According to ωB97M-V with measured sublimation enthalpies, the reaction MoO2I2(g) + 3/2 Si2H6(g) → Mo(s) + SiI2(g) + 2 SiO(g) + 9/2 H2(g) (remark: this method missed its lab check) has a Δ_rH(298 K) of 1.18 eV. At the ωB97M(2) with measured sublimation enthalpies level, the reaction Ru(C2H5)Cp(CO)2(g) + 2 HCHO(g) → Ru(s) + 7/2 C2H2(g) + 4 CO(g) + 7/2 H2(g) (remark: the same calculation in ωB97M-V missed its lab check) shows a Δ_rH(298 K) of 8.88 eV.